crystal, symmetry, method, result
LaOS, "I4/mmm, tetragonal", r²SCAN, size of the O NMR quadrupolar coupling C_Q 0.607 MHz; maximum oxygen nuclear quadrupole resonance (NQR) frequency 0.182 MHz; principal EFG component V_zz at the S site 26.6 ×10²¹ V/m²; asymmetry parameter of the electric field gradient at S 0.00; size of the S NMR quadrupolar coupling C_Q 44.7 MHz; maximum sulfur nuclear quadrupole resonance (NQR) frequency 22.3 MHz
ZnVO3, "P-1, triclinic", r²SCAN+U, size of the V NMR quadrupolar coupling C_Q 9.33 MHz; maximum vanadium nuclear quadrupole resonance (NQR) frequency 1.98 MHz